Computed values

At the r2SCAN level, orthorhombic Co$_{4}$Ge$_{4}$Zr$_{3}$ [Immm, No. 71] (-0.8% biaxial strain in the (001) plane) shows a N(E) within ~0.4 eV of E$_{F}$ of 0.664 states/eV per atom, a strain energy per atom of 2.033 meV per atom and a mean biaxial stress (tension positive) of -2.916 GPa.
According to PET-OMAD-S (machine-learned potential), trigonal ordered MgS$_{0.5}$Te$_{0.5}$ [P3m1, No. 156] (+2.25% biaxial strain in the (0001) plane, other dimensions held) (remark: without LO-TO splitting) has a highest phonon wavenumber at q = 0 (without LO–TO splitting) of 320 cm^-1.